First-principles data

Ti2CN (R-3m), +2.4% uniaxial strain along [1-100] / DFT (PBEsol) / density of states within about 0.2 eV of the Fermi level: 0.340 states/eV per atom / mean Fermi velocity: 5.857 10⁵ m/s
MoW2S9 (Cmmm) / DFT (PBE) / volume: 28 Å³ per atom
trigonal HfTaNb2N4 (P3m1, no. 156), P3m1 order with 20% unlike pairs / DFT (PBE) / volume: 11 Å³ per atom
monoclinic TiMoGeSi3 (C2, no. 5) / RPBE / density of states within about 0.2 eV of the Fermi level: 0.428 states/eV per atom
LaLuO3 (P3m1), +1% biaxial strain in the (0001) plane / WC / energy relative to the unstrained cell: 2.252 meV/atom / mean in-plane stress, positive in tension: 2.619 GPa
cubic TiBiO3 (Pm-3m, no. 221) / DFT (PBEsol) / formation energy: -2.1 eV per atom
monoclinic ordered W0.75Mo0.25STe (Pm, no. 6), +1% uniaxial strain along [010] / r2SCAN+D3(BJ) / volume: 22 Å³ per atom
LaCrO3 (Pnma) / PBE+U / lattice constant a: 5.599 Å / lattice constant b: 7.877 Å / lattice constant c: 5.562 Å; vs observed: a = 3.874 Å (perovskite, on the paper's own axes)
Nb2Mo2S5Se3, sheet, +2% biaxial strain in its plane / PET-OMat-S (machine-learned potential) / energy relative to the unstrained cell: 8.727 meV/atom / mean in-plane stress, positive in tension: 2.171 N/m
orthorhombic GaAl2As3 (Cmcm, no. 63), at 2 GPa / DFT (PBE) / density of states within about 0.4 eV of the Fermi level: 0.374 states/eV per atom
cubic MnSe2 (Pa-3, no. 205), +3% biaxial strain in the (001) plane, other dimensions held / DFT (PBEsol) (remark: not the ground state) / mean distance to the nearest neighbour: 2.420 Å / shortest distance from Se to its first shell of neighbours: 2.420 Å / longest distance from Se to its first shell of neighbours: 2.616 Å
cubic AgTe3 (Im-3m, no. 229), +1.5% uniaxial strain along [111] / DFT (PBE) (remark: doubtful) / density of states within about 0.2 eV of the Fermi level: 0.417 states/eV per atom / mean Fermi velocity: 8.059 10⁵ m/s